compound; space group; case; theory; remark; result
monoclinic zirconia; P2_1/c, No. 14; complex of a silicon substitutional on zirconium and a missing oxygen atom (SiZr–VO), charge 0, on the O site with 3 Zr at 2.05 to 2.16 Å, atom: Zr with 6 O at 2.02 to 2.18 Å, 2.2 Å from the defect; PBEsol ΔSCF on r²SCAN geometries; such values missed their lab check, which had only other elements; Zr 3d core-level binding energy shift from the defect-free crystal 0.09 eV
HfZrO4 (HZO); Pc, No. 7; complex of a fluorine substitutional on oxygen and a scandium substitutional on hafnium (FO–ScHf), polar orthorhombic phase, Hf and Zr in alternate (001) planes, charge -2, on the O site with 2 Zr at 2.04 to 2.16 Å and 1 Hf at 2.13 Å, atom: Zr with 6 O at 2.10 to 2.24 Å and 1 F at 2.20 Å, 2.2 Å from the defect; HSE06 ΔSCF on r²SCAN geometries; such values missed their lab check, which had only other elements; Zr 3d core-level binding energy shift from the defect-free crystal -2.24 eV
Hf0.5Zr0.5O2-on-SiO2 dielectric stack on the (001) surface of silicon; -; "Zr atom (bonded to 6 O at 1.94 to 2.64 Å; 4.2 Å from the defect's centre; 4.7 Å into the amorphous Hf0.5Zr0.5O2 from the SiO2/Hf0.5Zr0.5O2 interface nearest the channel's upper face) at interstitial H (charge +1; 1.4 Å into the amorphous Hf0.5Zr0.5O2 from the SiO2/Hf0.5Zr0.5O2 interface nearest the channel's lower face) in a stack"; r²SCAN ΔSCF on HSE06 geometries; "atoms' shifts narrowly missed their lab check; one small model of the interface; without the defect, a final state kept from drawing electrons into an empty level; a final state kept from drawing electrons into an empty level"; Zr 3d binding energy shift with respect to the same atom without the defect -0.22 eV
amorphous Hf0.5Zr0.5O2/amorphous SiO2 heterostructure; -; "Zr atom (bonded to 6 O at 2.05 to 2.38 Å; 2.1 Å from the defect's centre; 4.9 Å into the amorphous Hf0.5Zr0.5O2 from the other interface) at an O vacancy (charge -2; 5.6 Å into the amorphous Hf0.5Zr0.5O2 from the interface) in a stack"; r²SCAN ΔSCF on HSE06 geometries; "atoms' shifts narrowly missed their lab check; one small model of the interface; includes a wider rearrangement of the stack"; zirconium 3d binding energy minus its average over the interior of the amorphous Hf0.5Zr0.5O2 lacking the defect -2.18 eV
amorphous ZrO2 on amorphous Al2O3; -; "Zr atom (bonded to 6 O at 1.98 to 2.79 Å; 2.3 Å from the defect's centre; 1.7 Å into the amorphous ZrO2 from the interface) at an O vacancy (charge +2; 1.8 Å into the amorphous ZrO2 from the interface) in a stack"; HSE06 ΔSCF; "atoms' shifts narrowly missed their lab check; one small model of the interface; includes a wider rearrangement of the stack"; zirconium 3d binding energy minus its average over the interior of the amorphous ZrO2 lacking the defect 0.72 eV